Task: estimate the HSE06 result for BaYAgSe3 (barium yttrium silver selenide) [Cmcm, no. 63].
Answer: magnetic moment 0.00 Bohr magnetons per atom

Task: estimate the r²SCAN result for SmScSi [I4/mmm] (remark: 4f moments left out).
Answer: magnetic moment 0.32 Bohr magnetons per atom

Q: What does r²SCAN give for Zr8Sn4CN3 [P-3m1]?
A: The magnetic moment is 0.00 Bohr magnetons per atom.

Task: estimate the r2SCAN+rVV10 result for CdSiN2 [Pna21, no. 33].
Answer: magnetic moment 0.00 Bohr magnetons per atom

Task: estimate the PBEsol result for Sc4Te2Se [R-3m, no. 166] (remark: the magnetic order is undecided).
Answer: magnetic moment 0.10 Bohr magnetons per atom

Q: What does r2SCAN+rVV10 give for 4H-SiC?
A: The magnetic moment is 0.00 Bohr magnetons per atom.

Q: What does r²SCAN give for ZnV3O8 (zinc vanadium oxide) [Iba2, no. 45] (remark: the magnetic order is undecided)?
A: The magnetic moment is 0.08 Bohr magnetons per atom.

Q: What does r²SCAN give for MgB2O4 [P21/c]?
A: The magnetic moment is 0.00 Bohr magnetons per atom.

Q: What does r2SCAN+rVV10 give for intermetallic Nb5In2 [I4/mmm, no. 139]?
A: The magnetic moment is 0.00 Bohr magnetons per atom.

Task: estimate the r2SCAN+rVV10 result for Cs3Hg2MnCl9 (cesium mercury manganese chloride) [P-3m1, no. 164].
Answer: magnetic moment 0.00 Bohr magnetons per atom

Task: estimate the r²SCAN result for Ca19Ag8N7 [Fm-3m].
Answer: magnetic moment 0.00 Bohr magnetons per atom

Q: What does r2SCAN+rVV10 give for NdSeCl [P21/c, no. 14] (remark: 4f moments left out)?
A: The magnetic moment is 0.00 Bohr magnetons per atom.

Q: What does B3LYP give for Cu16GaAl15Se24S8 [P1, no. 1]?
A: The magnetic moment is 0.00 Bohr magnetons per atom.

Q: What does r2SCAN+U give for CaVP2O7 [P-1]?
A: The magnetic moment is 0.00 Bohr magnetons per atom.

Q: What does r²SCAN give for CdZn4Se4S [Imm2]?
A: The magnetic moment is 0.00 Bohr magnetons per atom.

Q: What does r2SCAN+rVV10 give for Rb4MgBr6 [R-3c]?
A: The magnetic moment is 0.00 Bohr magnetons per atom.

Task: estimate the r²SCAN result for intermetallic PaOsAl2 [P21/m, no. 11].
Answer: magnetic moment 0.00 Bohr magnetons per atom

Q: What does r²SCAN give for Ca3Ni2Ge7 (calcium nickel germanide) [Cmmm, no. 65]?
A: The magnetic moment is 0.00 Bohr magnetons per atom.

Task: estimate the HSE06 result for Er2CI2 [P-3m1, no. 164] (remark: 4f moments left out).
Answer: magnetic moment 0.00 Bohr magnetons per atom

Task: estimate the r²SCAN result for Zn16RuSi15O48 [P1].
Answer: magnetic moment 0.03 Bohr magnetons per atom

Q: What does r²SCAN give for La2InSb [Cmcm]?
A: The magnetic moment is 0.00 Bohr magnetons per atom.

Q: What does r2SCAN+rVV10 give for Cs4KLiGa2F12 [R-3m, no. 166]?
A: The magnetic moment is 0.00 Bohr magnetons per atom.

Task: estimate the r²SCAN result for Mg2Ga2O5 (magnesium gallium oxide) [R3m, no. 160].
Answer: magnetic moment 0.00 Bohr magnetons per atom

Task: estimate the r2SCAN+rVV10 result for intermetallic Hf2Hg [I4/mmm, no. 139].
Answer: magnetic moment 0.00 Bohr magnetons per atom